DFT results

At the rev-vdW-DF2 level, an ordered monolayer of the amine C18H39N (R-NH2 → RNH2*, R = octadecyl) on adsorbate-free NiAl(110) (4.33 molecules/nm², 1 per cell) (remark: this kind of calculation missed its lab check) shows a monolayer thickness (from the uncoated surface's top atom to the molecules', not counting H) of 19.6 Å.